DFT results

We ran r²SCAN on the Sr<sub>Hf</sub> defect in monoclinic HfO<sub>2</sub> (net spin 1 μB at charge +1 and 0 μB at charge 0, in a metastable form at charge 0) (remark: the host also self-traps holes; from an extrapolated curve; such barriers missed their lab check, and real ones can be far lower) and found that its E<sub>b</sub>,p (classical, CC diagram, q = 0 before capture) is 0.16 eV and its Marcus barrier for hole capture in charge state 0 is 0.22 eV.